Calculated properties

HISS + one-dimensional multiphonon theory with HSE06 coupling predicts that the Va(O) defect in C-type yttrium oxide (net spin 0 μB at charge 0 and 1 μB at charge -1) (remark: depends on where the coupling is taken; such values missed their lab check badly, and real capture can be far faster) has a direct multiphonon-emission cross section for conduction-band electron capture at 300 K, q = 0 of 2.1e-18 cm². r²SCAN + one-dimensional multiphonon theory with HSE06 coupling predicts that F on O's site in HfO2 (Pca21) (on the O site with 3 Hf neighbours at a mean 2.10 Å, net spin 0 μB at charge +1 and 1 μB at charge 0) (remark: one charge is never the lowest (negative U); from an extrapolated curve; near or past the s-wave limit, so it only shows fast capture; such values missed their lab check badly, and real capture can be far faster) has a direct multiphonon-emission cross section for conduction-band electron capture at 300 K, q = +1 of 2.7e-15 cm². HISS + one-dimensional multiphonon theory with HSE06 coupling predicts that the Ge(Si)–Va(Si) pair in silicon-I (net spin 0 μB at charge 0 and 1 μB at charge -1, in a metastable form at charge -1) (remark: the spin is unsure; a lower electronic state was found; from an extrapolated curve; such values missed their lab check badly, and real capture can be far faster) has a direct multiphonon-emission cross section for conduction-band electron capture at 300 K, q = 0 of 3.2e-16 cm². r²SCAN + one-dimensional multiphonon theory with HSE06 coupling predicts that the Au(i) defect in alpha-alumina (net spin 0 μB at charge +1 and 1 μB at charge 0, in a metastable form at charge +1) (remark: one charge is never the lowest (negative U); from an extrapolated curve; other routes probably dominate; such values missed their lab check badly, and real capture can be far faster) has a direct multiphonon-emission cross section for conduction-band electron capture at 300 K, q = +1 of 6.5e-15 cm². r²SCAN + one-dimensional multiphonon theory with HSE06 coupling gives the Pt(Ga) defect in zincblende gallium arsenide (F-43m, #216) (net spin 0 μB at charge -1 and 1 μB at charge -2) (remark: the spin is unsure; a lower electronic state was found; such values missed their lab check badly, and real capture can be far faster) a direct multiphonon-emission cross section for conduction-band electron capture at 300 K, q = -1 of 1.1e-18 cm². DD-r²SCAN + one-dimensional multiphonon theory with HSE06 coupling gives In on Si's site in 4H-SiC (P63mc) (on the hexagonal site of Si, net spin 1 μB at charge 0 and 0 μB at charge -1) (remark: from an extrapolated curve; near or past the s-wave limit, so it only shows fast capture; such values missed their lab check badly, and real capture can be far faster) a σp(T = 300 K) for direct multiphonon capture of a hole at a defect of charge -1 of 1.8e-13 cm². DD-r²SCAN + one-dimensional multiphonon theory with HSE06 coupling predicts that the O(i) defect in alpha-gallium nitride (net spin 1 μB at charge -1 and 0 μB at charge -2, in a metastable form at charge -1) (remark: one charge is never the lowest (negative U); the carrier changes its orbital on the way; depends on where the coupling is taken; such values missed their lab check badly, and real capture can be far faster) has a direct multiphonon-emission cross section for conduction-band electron capture at 300 K, q = -1 of 1.1e-18 cm². DD-r²SCAN + one-dimensional multiphonon theory with HSE06 coupling predicts that a vacancy of O in HfZrO4 (Pc) (on the O site with 2 Hf + 2 Zr neighbours at a mean 2.19 Å, net spin 1 μB at charge -1 and 0 μB at charge -2) (remark: such values missed their lab check badly, and real capture can be far faster) has a direct multiphonon-emission cross section for conduction-band electron capture at 300 K, q = -1 of 2.3e-16 cm².